First-principles data

| formula | symmetry | case | theory | density of states within about 0.4 eV of the Fermi level [states/eV per atom] |
|---|---|---|---|---|
| Mg9AgIn2 | P4/mmm | - | DFT-HSE06 | 0.366 |
| Y5Ge3 | P63/mcm | Pt_Ge defect, 1 out of 12 | DFT-HSE06 | 0.468 |
| Ti2RhPdGa2 | P-6m2 | neutral V_Ga defect (next to 3 Pd, 2 Rh and 6 Ti), 36 atoms per supercell | BEEF-vdW | 0.653 |
| Y2Pt9Sb | P4/mmm | Sn substituting for Sb, 1 in 4 | DFT-PBEsol | 0.502 |